Computed values

According to DFT (PBE), ordered AlP$_{0.5}$Sb$_{0.5}$ in #160 (at the lattice parameters of Al$_{2}$PAs) has a ⟨d$_{NN}$⟩ of 2.369 Å and a Sb-site bond length averaged over the 4 nearest neighbours of 2.528 Å. At the DFT (PBEsol) level, SrZnSeTe in #160 shows an average volume per atom of 27 Å3/atom. According to EAM (force field), the Ti-Mo-Al compound TiMoAl$_{4}$ in #38 (remark: doubtful: it relaxed to a cell whose proportions differ from the given one's by over 8%) has a bulk modulus K of 51 GPa. At the PBE+D3(BJ) level, ordered In$_{0.5}$Al$_{0.25}$Ga$_{0.25}$S$_{0.25}$Se$_{0.75}$ in #156 shows an effective mass of electrons of 0.14 mₑ.